Calculated properties

CdI2-type SnSe2, +4.5% shear strain between [11-20] and [1-100] / PBE+D3(BJ) / mean distance to the closest neighbouring atom: 2.699 Å / minimum distance from Sn to its nearest neighbors: 2.699 Å / largest Sn–ligand distance in the first coordination shell: 2.756 Å
trigonal Al2NAs (space group P3m1), on the lattice of Al2NP / GGA-PBE / mean distance to the closest neighbouring atom: 2.025 Å / mean distance between the arsenic site and the 4 closest atoms: 2.328 Å
GeBiSbS4, sheet, +2% uniaxial strain in its plane, at right angles to a shortest lattice vector / rev-vdW-DF2 / mean distance to the closest neighbouring atom: 2.674 Å / geometric thickness (center to center of the outermost atoms): 10.03 Å / minimum distance from S to its nearest neighbors: 2.515 Å / largest S–ligand distance in the first coordination shell: 3.152 Å / in-plane lateral strain: -0.473 %
cubic Cu3TaSe4 (space group P-43m), on the lattice of Cu3TaS4 / GGA-PBE / mean distance to the closest neighbouring atom: 2.431 Å / mean distance between the selenium site and the 4 closest atoms: 2.436 Å
tetragonal MgCdGa (space group I-4m2), on the lattice of MgCdSi / GGA-PBEsol / mean distance to the closest neighbouring atom: 2.782 Å / mean distance between the gallium site and the 6 closest atoms: 2.784 Å
HgCdSSe (space group R3m), on the lattice of PbCdSSe / GGA-PBEsol / mean distance to the closest neighbouring atom: 2.601 Å / mean distance between the mercury site and the 4 closest atoms: 2.719 Å
trigonal TaNbN2 (space group P-3m1), on the lattice of TaMoN2 / GGA-PBE / mean distance to the closest neighbouring atom: 2.204 Å / mean distance between the niobium site and the 6 closest atoms: 2.214 Å
trigonal Cd2ZnTe3 (space group P-3m1), on the lattice of Pb2ZnTe3 / GGA-PBE / mean distance to the closest neighbouring atom: 3.127 Å / mean distance between the cadmium site and the 6 closest atoms: 3.198 Å
cubic NaAg3Li4S4 (space group P-43m), +2% biaxial strain in the (001) plane, other dimensions held / GGA-PBE / mean distance to the closest neighbouring atom: 2.644 Å / minimum distance from Li to its nearest neighbors: 2.616 Å / largest Li–ligand distance in the first coordination shell: 2.672 Å
rhombohedral MgZnS2 (space group R-3m), on the lattice of MgZnSe2 / GGA-PBE / mean distance to the closest neighbouring atom: 2.709 Å / mean distance between the sulfur site and the 6 closest atoms: 2.722 Å
trigonal CoAgAl (space group P3m1), +2.4% biaxial strain in the (0001) plane, other dimensions held / GGA-PBE / mean distance to the closest neighbouring atom: 2.566 Å / minimum distance from Ag to its nearest neighbors: 2.799 Å / largest Ag–ligand distance in the first coordination shell: 2.873 Å
orthorhombic SrCaRu2O6 (space group Imm2), +2% uniaxial strain along [100], other dimensions held / GGA-PBEsol / mean distance to the closest neighbouring atom: 2.062 Å / minimum distance from O to its nearest neighbors: 1.965 Å / largest O–ligand distance in the first coordination shell: 1.999 Å
tetragonal BaCdAsF (space group P4/nmm), +3% uniaxial strain along [001], other dimensions held / GGA-PBEsol / mean distance to the closest neighbouring atom: 2.713 Å / minimum distance from Ba to its nearest neighbors: 2.649 Å / largest Ba–ligand distance in the first coordination shell: 2.649 Å
GeO2, sheet / GGA-PBE / mean distance to the closest neighbouring atom: 1.803 Å / geometric thickness (center to center of the outermost atoms): 1.982 Å / unit cell dimension a: 3.012 Å / mean distance between the oxygen site and the 2 closest atoms: 1.803 Å
rhombohedral BiRuFe2O6 (space group R3), +5.4% shear strain between [0001] and [1-100] / GGA-PBE / mean distance to the closest neighbouring atom: 1.987 Å / minimum distance from O to its nearest neighbors: 1.919 Å / largest O–ligand distance in the first coordination shell: 2.435 Å
tetragonal RbNbO3 (space group P4mm), on the lattice of KNbO3 / GGA-PBEsol / mean distance to the closest neighbouring atom: 2.100 Å / mean distance between the rubidium site and the 12 closest atoms: 2.830 Å
orthorhombic Si2GeSn (space group Pmm2), +3% uniaxial strain along [001], other dimensions held / GGA-PBEsol / mean distance to the closest neighbouring atom: 2.472 Å / minimum distance from Sn to its nearest neighbors: 2.592 Å / largest Sn–ligand distance in the first coordination shell: 2.624 Å
orthorhombic Pt3Zn5 (space group Pmm2), +1.5% biaxial strain in the (001) plane, other dimensions held / GGA-PBE / mean distance to the closest neighbouring atom: 2.653 Å / minimum distance from Zn to its nearest neighbors: 2.630 Å / largest Zn–ligand distance in the first coordination shell: 2.944 Å
monoclinic Ga3ScO6 (space group Cm), on the lattice of Ga3AlO6 / GGA-PBEsol / mean distance to the closest neighbouring atom: 1.879 Å / mean distance between the scandium site and the 4 closest atoms: 1.913 Å
orthorhombic MgCoO2 (space group Pmmm), on the lattice of CdCoO2 / GGA-PBE / mean distance to the closest neighbouring atom: 2.269 Å / mean distance between the magnesium site and the 6 closest atoms: 2.285 Å
monoclinic In2GeSiO7 (space group Cm), +1.5% uniaxial strain along [100], other dimensions held / GGA-PBEsol / mean distance to the closest neighbouring atom: 1.768 Å / minimum distance from O to its nearest neighbors: 1.619 Å / largest O–ligand distance in the first coordination shell: 1.762 Å
tetragonal KMnAs (space group P4/nmm), on the lattice of KMnSb / GGA-PBEsol / mean distance to the closest neighbouring atom: 2.880 Å / mean distance between the arsenic site and the 4 closest atoms: 2.588 Å
tetragonal Ta2Be (space group I4/mcm), on the lattice of Ta2Si / GGA-PBEsol / mean distance to the closest neighbouring atom: 2.592 Å / mean distance between the beryllium site and the 10 closest atoms: 2.606 Å
YIn2GaO6 (space group R3), on the lattice of BiIn2GaO6 / GGA-PBE / mean distance to the closest neighbouring atom: 2.107 Å / mean distance between the yttrium site and the 6 closest atoms: 2.312 Å
orthorhombic TiSi2O6 (space group C222), +1.5% biaxial strain in the (001) plane, other dimensions held / GGA-PBEsol / mean distance to the closest neighbouring atom: 1.654 Å / minimum distance from Ti to its nearest neighbors: 1.814 Å / largest Ti–ligand distance in the first coordination shell: 1.814 Å
hexagonal Fe3N (space group P6322) / GGA-PBE / mean distance to the closest neighbouring atom: 1.912 Å / unit cell dimension a: 4.674 Å / lattice parameter c: 4.322 Å / mean distance between the iron site and the 2 closest atoms: 1.912 Å [lab value: a = 4.693, c = 4.371 Å (ε)]
orthorhombic Ti2GeSi3 (space group C222), +1.5% uniaxial strain along [001], other dimensions held / r²SCAN / mean distance to the closest neighbouring atom: 2.560 Å / minimum distance from Ti to its nearest neighbors: 2.572 Å / largest Ti–ligand distance in the first coordination shell: 2.814 Å
PdTaVS6, 2D sheet / DFT-LDA / mean distance to the closest neighbouring atom: 2.363 Å / geometric thickness (center to center of the outermost atoms): 2.859 Å / unit cell dimension a: 5.737 Å / mean distance between the palladium site and the 6 closest atoms: 2.385 Å
SnPtSe4 (space group P-3m1), -1.5% biaxial strain in the (0001) plane, other dimensions held / rVV10 / mean distance to the closest neighbouring atom: 2.660 Å / minimum distance from Pt to its nearest neighbors: 2.568 Å / largest Pt–ligand distance in the first coordination shell: 2.568 Å
Cs2LiLaBr6 (space group Fm-3m), on the lattice of Cs2LiLaCl6 / r²SCAN / mean distance to the closest neighbouring atom: 2.815 Å / mean distance between the bromine site and the 2 closest atoms: 2.682 Å
rhombohedral ScInBi2O6 (space group R3), +2.25% shear strain between [0001] and [11-20] / r²SCAN / mean distance to the closest neighbouring atom: 2.127 Å / minimum distance from O to its nearest neighbors: 2.063 Å / largest O–ligand distance in the first coordination shell: 2.583 Å
trigonal InAlN2 (space group P3m1), +4.5% biaxial strain in the (0001) plane, other dimensions held / GGA-PBEsol / mean distance to the closest neighbouring atom: 2.016 Å / minimum distance from In to its nearest neighbors: 2.145 Å / largest In–ligand distance in the first coordination shell: 2.241 Å